WPt5 [P4/mmm, no. 123]; r²SCAN; lattice constant a 2.764 Å; lattice constant c 12.06 Å; density 20.88 g/cm³; mean distance to the nearest neighbour 2.752 Å; shortest distance from W to its first shell of neighbours 2.739 Å; longest distance from W to its first shell of neighbours 2.764 Å
Cs4CrTe4 [I-42m, no. 121]; HSE06; largest spin moment on one atom 2.884 μB
ordered TiTe1.25S0.75 [Cm, no. 8], on the lattice of Hf4Te5S3; PBEsol+DMFT; largest lasting moment of a d shell in the paramagnet 0.074 μB; largest instantaneous moment of a d shell 1.501 μB; mass enhancement of the quasiparticles 1.144
ZrVS3Se [Pm, no. 6]; r2SCAN+rVV10; mean distance from the Zr site to its 6 nearest neighbours 2.578 Å